Calculations on an O atom (bonded to 4 In at 2.06 to 2.35 Å) in am-In₂O₃ (defect-free, melt-quenched sample 6) with LAK on r2SCAN geometries (remark: such values missed their lab check; a learned potential made the glass) yield a quadrupole coupling C_Q of ¹⁷O of 2.00 MHz. With rev-vdW-DF2, we obtain for HI adsorbed on Mo(110) precovered with 2.3 (Cp) per nm² (1.75 nm² cell) (remark: this method missed its lab check on clean surfaces) an adsorption energy (negative if bound) of -0.90 eV. Calculations on an O vacancy with 2 N in place of 2 O beside it near the interface of amorphous HfO2 on amorphous In2O3 (2.4 Å into the amorphous In2O3 from interface 1) with TASK (remark: one site in one model; the glass itself may hold the carrier; the defect moves or rebonds away from this site; includes a wider rearrangement of the stack; an unsure charge correction; the same calculation in HSE06 missed its lab check) yield a transition level above valence band of amorphous In2O3 (+5/0) of 1.27 eV. Calculations on one impact of a neutral 25 eV Xe atom on (100)-oriented Si slab with a 2×1 reconstruction and every dimer atom singly terminated by Br (at normal incidence onto a 0 K slab, aimed 0.1 Å from the highest Si, flight line 0.77 Å from Br (2.1 Å above the top) and 0.10 Å from Si (at the top), depth below the top host atom, heights above it negative) with r2SCAN molecular dynamics (remark: one trajectory, not a mean) yield a kinetic energy of the slab (at 66.7 fs) of 16.70 eV, a kinetic energy of the slab (at 94.6 fs) of 16.57 eV, a kinetic energy of the slab (at 219.3 fs) of 8.67 eV, a kinetic energy of the slab (at 345.3 fs) of 6.65 eV, a kinetic energy of the slab (at 513.3 fs) of 4.72 eV and a kinetic energy of the slab (at 633.3 fs) of 4.27 eV.